Ag2CuSnSe4 (I-4), neutral interstitial silver, supercell size: 32 atoms; r2SCAN meta-GGA; largest shift of a host atom: 0.310 Å